DFT results

| formula | system | functional | remark | length of the Cl–Ge bond [Å] | Cl–Al(surf) bond length [Å] | vertical distance above the highest heavy atom of the adsorbate-free surface [Å] |
|---|---|---|---|---|---|---|
| pristine NiAl (110) facet | Cl atom (in Cl3Ge; bonded to Ge, and to Al of the surface; one of 2 alike) of reacted GeCl4 (split into Cl3Ge (on Al and Ni) and Cl (on Al and Ni)), coverage 1.08 × 10¹⁴ cm⁻² | r2SCAN+rVV10 | other products may be lower | 2.31 | 2.58 | 2.6 |